DFT results

r2SCAN+rVV10 predicts that RuCp2 adsorbed on bare Ge(100), with buckled dimers (p(2×2)) (adsorbed as the whole molecule, 0.78 per square nanometre) (remark: partly dissociated, with a bond stretched by over 18%) has a shortest bond from adsorbate Ru to surface Ge of 2.51 Å, a shortest bond from adsorbate C to surface Ge of 1.97 Å, a largest change in Ru-C bond length on adsorption of 0.674 Å, a largest change in C-C bond length on adsorption of 0.092 Å and a largest change in C-H bond length on adsorption of 0.023 Å.

HSE predicts that a Cu-for-Zr substitution in monoclinic ZrO2 (P21/c, monoclinic) (ground-state structure at each charge state q) (remark: the spin is unsure; not checked against measurements) has a transition level above valence band (-1/-2) of 1.43 eV, a pressure coefficient of the transition level's height above the valence band (-1/-2) of 17 meV/GPa and a pressure coefficient of the transition level's depth below the conduction band (-1/-2) of -20 meV/GPa.

r²SCAN predicts that an Na atom inserted into amorphous CaMgSi2O6 (total charge 0, sample mean over the set of cells) (remark: a learned potential made the glass; charge or spin leaves the guest in some cells) has a Bader charge of Na (at the start of migration) of 0.88 e, a net spin moment (at the start of migration) of 1 μB, a distance from Na to its nearest atom (at the start of migration) of 2.25 Å and a strain energy of the glass (at the start of migration) of 2.65 eV.

GGA-PBEsol predicts that wurtzite GaN containing 8.33 at.% boron relative to total cations ((0001) thin film under +3% biaxial strain, one quasirandom Ga44B4N48 supercell, monodomain state) (remark: not checked against measurements) has an elastic constant C11 of 306 GPa, an elastic constant C12 of 86 GPa, an elastic constant C13 of 86 GPa, an elastic constant C33 of 343 GPa and an elastic constant C44 of 100 GPa.